Simulation summary

Calculations on the reaction Sn-O-H* + LaCp3 → Sn-O-La(C5H5)2* + CpH (next cycle's ligand exchange; following O-H* + SnCl4 → O-SnCl3* + HCl and then O-SnCl3* + H2O → O-SnCl2(OH)* + HCl and then O-SnCl2(OH)* + H2O → O-SnCl(OH)2* + HCl and then O-SnCl(OH)2* + H2O → O-Sn(OH)3* + HCl; the grafted Sn is bonded to one O and one OH of the surface) on α-cristobalite SiO2(101) with 4.9 single silanols per nm² (1.63 nm² cell) with r2SCAN+rVV10 (remark: this method missed its lab check on barriers; the starting surface has a lower form) yield an activation energy from the adsorbed state of 0.84 eV, a saddle-point energy relative to the reactant asymptote of -0.78 eV and a reverse energy barrier from the product state before desorption of 0.47 eV.